compound & symmetry & functional & formation enthalpy [eV/atom] \\
\hline
NiRuSi & #62 & r2SCAN meta-GGA & -0.53 \\
LaCuP2 & #129 & r2SCAN meta-GGA & -0.99 \\
CeMoBO6 & P21/c & r2SCAN+U & -2.78 \\
Cs2VTe2Se & #12 & r2SCAN+rVV10 & -1.05 \\
La2YCuTe5 & Cmc21 & r2SCAN+rVV10 & -1.53 \\
SrLa3As4 & #13 & r2SCAN+rVV10 & -1.63 \\
Sr4CrN4 & #62 & r2SCAN meta-GGA & -0.90 \\
Na2FeTcF8 & Cmmm & r2SCAN+U & -2.71 \\
VFePd4 & #47 & r2SCAN meta-GGA & -0.22 \\
Sc8SnSb5 & #82 & r2SCAN meta-GGA & -0.97 \\
Nb14RhIr & Cmmm & r2SCAN meta-GGA & -0.18 \\
BaBeCl4 & #11 & r2SCAN+rVV10 & -2.36 \\
C11H8ClN5O7 & #2 & r2SCAN+rVV10 & -0.17 \\
GeNTe & C2/m & r2SCAN+rVV10 & 0.03 \\
RbCuScSe3 & #63 & r2SCAN+rVV10 & -1.30 \\
V3P & #82 & r2SCAN meta-GGA & -0.72 \\